SiGe (F-43m) with In on 1.56% of the Ge sites (3.7×10²⁰ cm⁻³) (ordered alloy, periodic array of neutral dopants, at the undoped r2SCAN lattice, no spin-orbit coupling) was studied in r2SCAN (remark: the same calculation in HSE06 missed its lab check), where its optical effective mass of the undoped host at the same hole concentration in the rigid-band approximation equals 0.298 m_0 and its bare plasma frequency ω_p of the pristine host under rigid-band p-type doping to the same carrier density equals 1.30 eV.
Within r2SCAN, Si₃Ge (space group P-4m2) in which In replaces 6.25% of the Ge atoms (7.5×10²⁰ cm⁻³) (ordered alloy, periodic array of neutral dopants, at the undoped r2SCAN lattice, no spin-orbit coupling) (remark: the same calculation in HSE06 missed its lab check) is found to have an optical effective mass of the undoped host at the same hole concentration in the rigid-band approximation of 0.344 m_0 and a bare plasma frequency ω_p of the pristine host under rigid-band p-type doping to the same carrier density of 1.74 eV.
SiGe:B (F-43m, N_B = 2.2×10²⁰ cm⁻³, 0.926% of Ge sites) (ordered alloy, periodic array of neutral dopants, at the undoped r2SCAN lattice, no spin-orbit coupling) was studied in LAK on r2SCAN geometries (remark: the same calculation in HSE06 missed its lab check), where its optical effective mass of the undoped host at the same hole concentration in the rigid-band approximation equals 0.304 m_0 and its bare plasma frequency ω_p of the pristine host under rigid-band p-type doping to the same carrier density equals 0.991 eV.
Within LAK on r2SCAN geometries, the 3C polytype of SiC (F-43m) with antimony substituting for 6.25% of the carbon at a dopant density of 3.0×10²¹ cm⁻³ (periodic array of neutral dopants, at the undoped r2SCAN lattice, no spin-orbit coupling) (remark: the same calculation in HSE06 missed its lab check) is found to have an optical mass for the same number of electrons added to the frozen bands of the undoped host of 0.419 m_0 and an unscreened free-carrier plasma energy from rigid filling of the undoped host's conduction bands to the same electron concentration of 3.15 eV.
Si₃Ge (space group P-4m2) with 12.5% of the Ge atoms replaced by In (1.5×10²¹ cm⁻³) (ordered alloy, periodic array of neutral dopants, at the undoped r2SCAN lattice, no spin-orbit coupling) was studied in HSE06 on r2SCAN geometries (remark: this method missed its lab check), where its optical effective mass of the undoped host at the same hole concentration in the rigid-band approximation equals 0.375 m_0 and its bare plasma frequency ω_p of the pristine host under rigid-band p-type doping to the same carrier density equals 2.36 eV.
Within LAK on r2SCAN geometries, 4H-SiC (P63mc) doped with boron to 1.0×10²¹ cm⁻³ (2.08% of the silicon sites) (periodic array of neutral dopants, site beside 4 C (hexagonal), at the undoped r2SCAN lattice, site symmetry 3m, no spin-orbit coupling) (remark: the same calculation in HSE06 missed its lab check; another form is close in energy, and other methods may prefer it) is found to have an optical effective mass of the undoped host at the same hole concentration in the rigid-band approximation of 1.07 m_0 and a bare plasma frequency ω_p of the pristine host under rigid-band p-type doping to the same carrier density of 1.14 eV.
Within HSE06 on r2SCAN geometries, SiGe:Al (F-43m, N_Al = 7.3×10²⁰ cm⁻³, 3.12% of Si sites) (ordered alloy, periodic array of neutral dopants, at the undoped r2SCAN lattice, no spin-orbit coupling) (remark: this method missed its lab check) is found to have an optical effective mass of the undoped host at the same hole concentration in the rigid-band approximation of 0.323 m_0 and a bare plasma frequency ω_p of the pristine host under rigid-band p-type doping to the same carrier density of 1.77 eV.
Within HSE06 on r2SCAN geometries, SiGe (F-43m) with Bi on 3.12% of the Si sites (7.3×10²⁰ cm⁻³) (ordered alloy, periodic array of neutral dopants, at the undoped r2SCAN lattice, no spin-orbit coupling) (remark: this method missed its lab check) is found to have an optical mass for the same number of electrons added to the frozen bands of the undoped host of 0.361 m_0 and an unscreened free-carrier plasma energy from rigid filling of the undoped host's conduction bands to the same electron concentration of 1.67 eV.
Within r2SCAN, As-substituted 3C-SiC (F-43m, 0.926% of the C sublattice, dopant concentration 4.5×10²⁰ cm⁻³) (periodic array of neutral dopants, at the undoped r2SCAN lattice, no spin-orbit coupling) (remark: the same calculation in HSE06 missed its lab check) is found to have an optical mass for the same number of electrons added to the frozen bands of the undoped host of 0.327 m_0 and an unscreened free-carrier plasma energy from rigid filling of the undoped host's conduction bands to the same electron concentration of 1.38 eV.
the 3C polytype of SiC (F-43m) with arsenic substituting for 6.25% of the silicon at a dopant density of 3.0×10²¹ cm⁻³ (periodic array of neutral dopants, at the undoped r2SCAN lattice, no spin-orbit coupling) was studied in TASK on r2SCAN geometries (remark: the same calculation in HSE06 missed its lab check), where its optical mass for the same number of electrons added to the frozen bands of the undoped host equals 0.385 m_0 and its unscreened free-carrier plasma energy from rigid filling of the undoped host's conduction bands to the same electron concentration equals 3.29 eV.
4H-SiC (P63mc) doped with bismuth to 1.3×10²¹ cm⁻³ (2.78% of the carbon sites) (periodic array of neutral dopants, site beside 4 Si (hexagonal), at the undoped r2SCAN lattice, site symmetry 3m, no spin-orbit coupling) was studied in HSE06 on r2SCAN geometries (remark: this method missed its lab check; another form is close in energy, and other methods may prefer it; dopant states pin the Fermi level, so the carrier count is an estimate), where its optical mass for the same number of electrons added to the frozen bands of the undoped host equals 0.428 m_0 and its unscreened free-carrier plasma energy from rigid filling of the undoped host's conduction bands to the same electron concentration equals 1.97 eV.
2H-WS₂:P (P63/mmc, [P] = 5.7×10²⁰ cm⁻³, 1.56% of S sites) (bulk layered crystal, periodic array of neutral dopants, at the undoped r2SCAN+rVV10 lattice, no spin-orbit coupling) was studied in HSE06 on r2SCAN+rVV10 geometries (remark: this method missed its lab check), where its optical effective mass of the undoped host at the same hole concentration in the rigid-band approximation equals 0.715 m_0 and its bare plasma frequency ω_p of the pristine host under rigid-band p-type doping to the same carrier density equals 1.05 eV.
Si₃Ge (space group P-4m2) in which In replaces 0.694% of the Si atoms (2.5×10²⁰ cm⁻³) (ordered alloy, periodic array of neutral dopants, site beside 2 Si and 2 Ge, at the undoped r2SCAN lattice, site symmetry mm2, no spin-orbit coupling) was studied in TASK on r2SCAN geometries (remark: the same calculation in HSE06 missed its lab check; another form is close in energy, and other methods may prefer it), where its optical effective mass of the undoped host at the same hole concentration in the rigid-band approximation equals 0.286 m_0 and its bare plasma frequency ω_p of the pristine host under rigid-band p-type doping to the same carrier density equals 1.10 eV.
the 3C polytype of SiC (F-43m) with bismuth substituting for 3.12% of the carbon at a dopant density of 1.5×10²¹ cm⁻³ (periodic array of neutral dopants, at the undoped r2SCAN lattice, no spin-orbit coupling) was studied in HSE06 on r2SCAN geometries (remark: this method missed its lab check), where its optical mass for the same number of electrons added to the frozen bands of the undoped host equals 0.362 m_0 and its unscreened free-carrier plasma energy from rigid filling of the undoped host's conduction bands to the same electron concentration equals 2.40 eV.
Within r2SCAN, the 3C polytype of SiC (F-43m) with antimony substituting for 3.12% of the carbon at a dopant density of 1.5×10²¹ cm⁻³ (periodic array of neutral dopants, at the undoped r2SCAN lattice, no spin-orbit coupling) (remark: the same calculation in HSE06 missed its lab check) is found to have an optical mass for the same number of electrons added to the frozen bands of the undoped host of 0.372 m_0 and an unscreened free-carrier plasma energy from rigid filling of the undoped host's conduction bands to the same electron concentration of 2.37 eV.
Within HSE06 on r2SCAN geometries, crystalline SiGe (F-43m) containing 6.25 In_Ge impurities per hundred Ge sites (1.5×10²¹ cm⁻³) (ordered alloy, periodic array of neutral dopants, at the undoped r2SCAN lattice, no spin-orbit coupling) (remark: this method missed its lab check) is found to have an optical effective mass of the undoped host at the same hole concentration in the rigid-band approximation of 0.349 m_0 and a bare plasma frequency ω_p of the pristine host under rigid-band p-type doping to the same carrier density of 2.41 eV.